Compound  Space group  Method  Remark  Formation energy [eV per atom]
M-type LuTaO4  C2/c  HSE06  -  -3.35
tetragonal Sc$_3$Li$_2$Zn  P4/mmm  MACE-MPA-0 (machine-learned potential)  -  0.01
orthorhombic Ti$_2$NbSn  Ama2  AM05  doubtful: it includes the strain energy of another functional's geometry  -0.31
rhombohedral La$_4$Hg$_3$Ga  R-3m  optB88-vdW  doubtful: it includes the strain energy of another functional's geometry  -0.54
tetragonal ordered Zr$_{0.5}$Ti$_{0.5}$Au$_4$  P4/m  HSE06  -  -0.35
orthorhombic CaScCuTe$_3$  Cmcm  PET-OMAD-S (machine-learned potential)  -  -1.07
tetragonal TiPt$_2$Cu  I4/mmm  RPA@r2SCAN  -  -0.79
tetragonal Ti$_2$SiAsTe$_2$  P-4m2  rVV10  -  -0.53
trigonal NbWS$_3$Te  P3m1  MS-B86bl  doubtful: it includes the strain energy of another functional's geometry  -0.64
MgHg2Zn3Se6  P3m1  r²SCAN  -  -0.72
trigonal BaAlZn$_2$Ga$_2$  P-3m1  PBEsol  -  -0.24
trigonal AsP$_3$  P-3m1  r2SCAN+D3(BJ)  -  0.06